DFT results

aqueous HF + H3PO4 etch step that breaks the Si-O bond of the SiO2 model cluster Si(OH)2F-OSi(OH)3, 3 additional explicit water molecules, 1 M preassociated etchant, associative pathway
functional: ωB97M-V/SMD//B3LYP-D4
remark: this method missed its lab check
electronic energy change from the isolated reactants to the product complex: -69.6 kJ mol⁻¹